Po3Se in Im-3m
functional: HSE06
remark: doubtful
mixing enthalpy (reference states: Po and Se, both in space group Pm-3m): 23.03 meV per atom